ordered Sn0.5Ge1.5C (space group No. 8), under 2 GPa by mBEEF => electronic density of states near the Fermi level (within about 0.2 eV) 0.279 states/eV per atom
WPtAg (space group P4/nmm) by optB88-vdW => electronic density of states near the Fermi level (within about 0.2 eV) 0.431 states/eV per atom
Zr6RhSn intermetallic (space group No. 200) by DFT (LDA) => electronic density of states near the Fermi level (within about 0.2 eV) 1.143 states/eV per atom
Cu2Sb-type MnAlGe, uniaxial [001] strain of +1% by DFT (r2SCAN) => electronic density of states near the Fermi level (within about 0.2 eV) 0.324 states/eV per atom, near-EF spin polarization 48.20 %, largest atomic spin magnetic moment 2.616 μ_B, energy difference ΔE with respect to the unstrained lattice 1.120 meV/atom, uniaxial stress σ (positive in tension) 2.291 GPa [expt.: unstrained MnAlGe (Cu2Sb type, P4/nmm): ordered moment = 1.7 μB (for Mn, M(I) site)]